First-principles data

* 4H-SiC [P63mc], As on Si's site next to O on C's site, 4H polytype, charge +2, spin 1/2, on the hexagonal site of C and the quasi-cubic site of Si, about Cs symmetry, nucleus: C with 4 Si at 1.86 to 1.90 Å, 4.62 Å from the atom with the most spin, mean of 2 alike: DD-PBE0 on HSE06 geometries ¹³C Fermi contact term a 12.8 MHz, ¹³C anisotropic hyperfine parameter b (A∥ = a + 2b) 1.86 MHz, N↑ − N↓ in the atom's Voronoi cell 0.018 electrons
* amorphous Ga2O3, O atom (neighbours Ga at 1.85 Å (which has 4 O), Ga at 1.92 Å (3 O), Ga at 1.92 Å (5 O); 3.23 Å from the defect) at an O vacancy (charge +1; the missing O was bonded to 2 Ga; nearest metals Ga at 1.7 Å, Ga at 1.9 Å, Ga at 3.0 Å, Ga at 3.5 Å and Ga at 3.6 Å): HSE06 on r2SCAN geometries (remark: not checked against measurements; a learned potential made the glass; this form is never the stable one in HSE06) oxygen-17 isotropic hyperfine coupling (HFC) -64.5 MHz, ¹⁷O hyperfine coupling Axx (smallest-magnitude principal value) -52.9 MHz, ¹⁷O hyperfine principal value (intermediate in magnitude) -53.4 MHz, largest-magnitude ¹⁷O A-tensor principal component -87.3 MHz
* reaction TaF3(g) + e⁻ → TaF2⁺(g) + F(g) + 2e⁻: r2SCAN-D4//ωB97X-D3(BJ) (remark: not checked against measurements) minimum energy thermochemically required for the reaction at 0 K 14.50 eV
* oxygen vacancy near the interface of silicon (110) with SiO2, distance to interface 1 = 0.2 Å, in a-SiO2, Si coordination number 2: HSE06 (remark: one site in one model; not converged with the cell's size; this method missed its lab check) effective correlation energy U for defect charge q = +1 -1.54 eV
* free-standing (010) slab of polar orthorhombic (Pca21) Hf0.5Zr0.5O2 with 6 cation layers, polar axis along c, alternating Hf and Zr planes, 1 HF adsorbed per 27 Å² surface cell on each side: one-shot HSE06 on r2SCAN+rVV10 orbitals and geometries (remark: not checked against measurements; sensitive to the arrangement of H; the k-mesh can miss a band edge) Eea relative to the bulk conduction-band edge (mean of both sides) 3.25 eV
* a-Si2N2O with NH2, OH and NH surface densities of 1.7, 3.4 and 3.4 nm⁻², reaction NH2* + aniline → NHPh* + NH3, 1.18 nm² surface unit cell: rev-vdW-DF2//r2SCAN+rVV10 (remark: not checked against measurements; its edge-sharing tetrahedra may be unusually reactive; one patch of a glass that a learned potential made; the slab has a lower form) reaction energy to the adsorbed products, relative to the separated reactants -0.56 eV, overall reaction energy, separated reactants to separated products -0.18 eV, desorption energy of the gaseous by-product 0.38 eV
* wurtzite AlN [P63mc], B on Al's site next to interstitial H, charge +1, Cs symmetry, local vibrational mode: the 2nd highest of 3: PBEsol at r2SCAN's lattice harm. freq. 982 cm⁻¹
* W [Im-3m], slip by 1/2[11-1] on (112): LDA on r2SCAN geometries (remark: not checked against measurements) unstable stacking-fault energy, relaxed only along the normal 1891 mJ/m²
* amorphous Si3N4, one H2 molecule, at one cell's bottleneck, in a ring of 4 Si and 4 N atoms, centred 1.65 Å from the nearest atom of the undisturbed glass, closest contact H to N 1.89 Å: PBE0-D3(BJ) on r2SCAN+rVV10 geometries (remark: not checked against measurements; a learned potential made the glass; for the intact gas, which may also react with the glass) permeation barrier (highest point on the lowest-barrier path through the glass, relative to the free gas) 3.03 eV, diffusion barrier (highest point on the lowest-barrier path through the glass, relative to the lowest-energy site) 2.82 eV
* Ru(EtCp)2 adsorbed on bare RuO2(110), coverage 0.85 per nm², intact: rev-vdW-DF2 (remark: the same calculation in r2SCAN+rVV10 missed its lab check) electronic adsorption energy ΔE_ads, exothermic negative -1.61 eV
* Pt(CH3)2(CO)2···H pre-reaction complex for gas-phase abstraction leading to Pt(CH2)(CH3)(CO)2 + H2, multiplicity = 2: ωB97X-D3(BJ) r_C–H (bond cleaved in the reaction) 1.10 Å, C-H Mayer bond order (bond broken by the reaction) 0.96, H–H distance (bond formed in the reaction) 3.24 Å, MBO(H–H) for the bond made in the reaction 0.00
* amorphous SiO2 with 4.1 OH per 100 Å² of surface, reaction Ru(tmm)(CO)3 → Ru(tmm)(CO)2* + CO (Ru(tmm)(CO)3 = tricarbonyl(trimethylenemethane)ruthenium) at a full inhibitor layer of tris(dimethylamino)(methyl)silane (bound by SiMe(NMe2)3 + H* → SiC5H15N2* + C2H7N; 1.4 per nm²), less one molecule per cell,, 1.45 nm² surface unit cell: optB88-vdW//r2SCAN+rVV10 (remark: not checked against measurements; an unconfirmed saddle; one patch of a glass that a learned potential made; the slab has a lower form) ETS relative to the separated reactants 0.84 eV, ETS − EIS, with the adsorbed state as initial state (IS) 1.83 eV, ΔETS = ETS(with inhibitor) − ETS(without inhibitor), best site on each surface 0.14 eV
* amorphous InGaZnO4, O atom (bonded to 2 Ga and 1 Zn; 3.84 Å from the defect) at an O vacancy (charge +2; the missing O was bonded to 1 In, 2 Ga and 1 Zn; nearest metals Ga at 2.2 Å, Ga at 2.2 Å, In at 2.3 Å, Zn at 2.7 Å and In at 3.3 Å): r2SCAN (remark: not checked against measurements; a learned potential made the glass; without the cell's charged background, about 0.2 eV higher per unit of positive charge; with the core hole its sign may differ) O 1s binding energy shift without final-state effects, relative to the O average in the defect-free film 0.32 eV, initial-state O 1s core-level binding energy shift relative to the same atom in the defect-free structure 0.04 eV
* aqueous cleavage of the Si-O bond of C8H24O4Si4 (SMILES C[Si]1(C)O[Si](C)(C)O[Si:1](C)(C)[O:2][Si](C)(C)O1, between its mapped atoms) by OH⁻, 3 extra explicit H2O, [etchant] = 1 M, associative pathway: r2SCAN-D4/SMD//B3LYP-D4 (remark: this method missed its lab check) Gibbs free energy of the reactant complex relative to the separated reactants at 25 °C 31.1 kJ mol⁻¹, ΔG‡(TS1) vs. separated reactants (Si–O formation, 25 °C) 74.5 kJ mol⁻¹, G_rel of the intermediate (adduct, 25 °C, separated reactants as reference) 67.6 kJ mol⁻¹, ΔG(isolated reactants → transition state 2) for cleavage of the Si–O bond at 25 °C 87.3 kJ mol⁻¹, relative Gibbs energy of the post-reaction complex (25 °C, separated reactants as zero) 10.4 kJ mol⁻¹
* reaction (Cp)* → cyclo[CCHCHCHCH]* + H* on Si-terminated C54-TiSi2(111): optB88-vdW//rev-vdW-DF2 (remark: the same calculation in rev-vdW-DF2 missed its lab check; the surface itself rearranges) forward activation barrier from the adsorbed reactant 1.21 eV
* gaseous SiF2(OH)2, name: difluorodihydroxysilane: CCSD(T)//ωB97X-D3(BJ) (remark: not checked against measurements) vertical ionization energy 13.38 eV, adiabatic ionisation potential (AIP) 12.21 eV